DFT results

baddeleyite-type hafnium oxide, Hf-site Rh, total spin moment of 0 μB in the -1 charge state and 1 μB in the -2 charge state by r2SCAN + one-dimensional multiphonon theory with HSE06 coupling (remark: the carrier changes its orbital on the way; from an extrapolated curve; such values missed their lab check badly, and real capture can be far faster) -> direct non-radiative multiphonon capture cross-section for electrons at 300 K, defect initially in charge state -1 3.9e-17 cm²